Computed values

a-InGaZnO₄ obtained at a quenching rate of 270 K ps⁻¹, O atom (bonded to 1 In, 1 Ga and 1 Zn; 3.92 Å from the defect) at an O vacancy with one H 4.0 Å away (charge -1; as H on metal; the missing O was bonded to 2 In and 1 Ga; the metals nearest to the vacant site are Zn at 1.7 Å, In at 2.0 Å, In at 2.5 Å, Zn at 3.0 Å and Ga at 3.5 Å); HSE06 on r2SCAN geometries (remark: such values missed their lab check; a learned potential made the glass; it may ionize in a larger cell; metals trap two of the electrons, and in HSE06 such forms are almost never as stable as charge +1); ¹⁷O quadrupolar coupling constant C_Q: 4.35 MHz
indium gallium oxide (amorphous, 1 In per 5 Ga), O atom (bonded to 3 Ga at 1.88 to 2.01 Å), non-defective cell, melt-quench realization 3; LAK on r2SCAN geometries (remark: such values missed their lab check; a learned potential made the glass); ¹⁷O quadrupolar coupling constant C_Q: 3.69 MHz
indium gallium oxide (amorphous, 1 In per 2 Ga), O atom (bonded to 1 In and 2 Ga; 3.64 Å from the defect) at interstitial H (charge +1; as a hydroxyl; nearest metals Ga at 2.4 Å, In at 2.6 Å, Ga at 3.1 Å, Ga at 3.2 Å and In at 3.2 Å); r²SCAN (remark: such values missed their lab check; a learned potential made the glass; includes a lasting rearrangement of the glass); ¹⁷O quadrupolar coupling constant C_Q: 4.98 MHz; electric field gradient asymmetry parameter: 0.39
amorphous In-Ga-Zn oxide (In:Ga:Zn = 2:1:1), O atom (bonded to 2 In and 1 Ga; 1.87 Å from the defect) at interstitial H (charge +1; as a hydroxyl; nearest metals Ga at 2.3 Å, In at 2.6 Å, In at 2.8 Å, Ga at 3.1 Å and In at 3.2 Å); HSE06 on r2SCAN geometries (remark: such values missed their lab check; a learned potential made the glass; includes a lasting rearrangement of the glass); ¹⁷O quadrupolar coupling constant C_Q: 3.64 MHz